DFT results

Task: estimate the r2SCAN+rVV10 with HSE06 band edges result for a vacant magnesium site in Cu2MgSnTe4 (No. 121) (remark: further charges may be stable).
Answer: (0/−) acceptor level above the valence band 0.06 eV, (0/−) acceptor level below the conduction band 0.88 eV, (−/2−) double acceptor level above the valence band 0.22 eV and (−/2−) double acceptor level below the conduction band 0.71 eV

Q: What does HSE give for a vacancy–hydrogen defect pair (Va_{Zr}–H_{i}) in ordered Hf0.5Zr0.5O2 (No. 7) (ordered alloy phase) (remark: v_Zr–H_i(-5) may not be converged)?
A: The (3−/5−) transition level above the valence band is 5.08 eV and the (3−/5−) transition level below the conduction band is 0.50 eV.

Task: estimate the r2SCAN with HSE06 band edges result for Co on Cu's site in CaCuN (P42/mmc) (remark: further charges may be stable).
Answer: no. of unpaired electrons for defect charge +1 3 and no. of unpaired electrons for defect charge 0 2

Q: What does r²SCAN give for a (116) slab of La2NiGa10 (No. 139) (terminated by Ga over 3 Ga)?
A: The WF is 4.13 eV.